## arsenious oxide (space group P-1)
r²SCAN+D4 results
calculated minimum direct energy gap: 3.99 eV
experiment: As2O3 (monoclinic, P21/c): band gap 4.0 eV

## NaAlSe2 (space group I4/mcm)
r²SCANh results
calculated minimum direct energy gap: 3.83 eV
mass per unit volume: 3.74 g/cm3
energy relative to competing phases: 24 meV per atom

## BiB2O3F3 (space group P1)
HSE results
calculated minimum direct energy gap: 5.84 eV
mass per unit volume: 4.98 g/cm3
energy relative to competing phases: 46 meV per atom

## Cd3Sb2 (space group P42/nmc)
HSE results
calculated minimum direct energy gap: 0.22 eV

## chromium thiochloride (space group I4_1md)
GGA-PBE results
calculated minimum direct energy gap: 1.18 eV

## barium yttrium oxide (space group Pnma)
HSE results
calculated minimum direct energy gap: 4.84 eV

## BaPbTe2 (space group R-3m)
HSE results
calculated minimum direct energy gap: 2.23 eV

## SrMn3O4 (space group Pm-3n)
r²SCAN+U results
calculated minimum direct energy gap: 0.10 eV

## Cs7Au5O2 (space group Immm)
HSE results
calculated minimum direct energy gap: 1.91 eV

## Ba2TiReO6 (space group R-3m)
r²SCAN+U results
calculated minimum direct energy gap: 0.72 eV

## H2SeO3 (space group P2_12_12_1)
r²SCAN+D4 results
calculated minimum direct energy gap: 5.15 eV

## Tl3CoCl5 (space group I4/mcm)
r²SCAN+U results
calculated minimum direct energy gap: 3.00 eV

## Mg3Zn3N4 (space group R32)
HSE results
calculated minimum direct energy gap: 1.89 eV
mass per unit volume: 4.70 g/cm3

## Ag6GeO4I2 (space group R3)
r²SCAN results
calculated minimum direct energy gap: 1.19 eV

## α-hafnium nitride bromide
HSE results
calculated minimum direct energy gap: 3.23 eV

## Tl2CoI4 (space group I-42m)
r²SCAN results
calculated minimum direct energy gap: 1.49 eV